Task: estimate the r2SCAN result for a neutral lattice vacancy in ω-titanium (2d position, fractional coordinates 1/3, 2/3, 0.5, titanium-rich environment).
Answer: unrelaxed formation energy 2.36 eV and change of net moment 0.7 μB

Task: estimate the r2SCAN result for a (001) slab of YFe2Si2 (I4/mmm, No. 139) (top layer Y, then Si).
Answer: work function 2.59 eV